First-principles data

r2SCAN+U+rVV10 predicts that NiW2O7 (#1) has a largest atomic moment of 1.68 μB, a magnetisation of 0.00 T and a lead of parallel spins over the best other order of -7 meV per magnetic atom.